{"compound": "gaseous SnMe3(NMe2)", "system": "name: (dimethylamido)trimethyltin", "method": "ωB97X-D3(BJ)", "zero-point energy [eV]": 5.180}
{"compound": "H_i near the a-HfO2/1L-WSe2 interface", "system": "0.3 Å into the monolayer WSe2 from interface 1, bonded to 1 O at charge +1, bonded to 1 Hf at charge -1", "method": "HSE06+D3(BJ)", "remark": "one site in one model; one charge is only metastable; its depth differs with its charge; this method missed its lab check", "transition level above valence band of monolayer WSe2 (+1/0) [eV]": 2.67, "transition level below conduction band of monolayer WSe2 (+1/0) [eV]": -0.93, "transition level above valence band of amorphous HfO2 (+1/0) [eV]": 5.04, "transition level below conduction band of amorphous HfO2 (+1/0) [eV]": 0.52}
{"compound": "formation of the RuOCl2⁺/Cl⁻ ion pair in electron collisions with free RuOCl3 molecules", "method": "r²SCAN-D4//ωB97X-D3(BJ)", "remark": "not checked against measurements", "thermochemical threshold energy at 0 K [eV]": 8.59}
{"compound": "a free-standing (111) film of 5 cation layers cut from polar orthorhombic (Pca21) HfO2", "system": "polar axis c, with 1 HCl taken up on each face per 45 Å² cell", "method": "r²SCAN+rVV10", "remark": "not checked against measurements", "mean cation Bader charge in cation layer 1 (counted from the polarization's positive face) [e]": 2.65, "mean cation Bader charge in cation layer 2 (counted from the polarization's positive face) [e]": 2.67, "mean cation Bader charge in cation layer 3 (counted from the polarization's positive face) [e]": 2.66, "mean cation Bader charge in cation layer 4 (counted from the polarization's positive face) [e]": 2.67, "mean cation Bader charge in cation layer 5 (counted from the polarization's positive face) [e]": 2.65}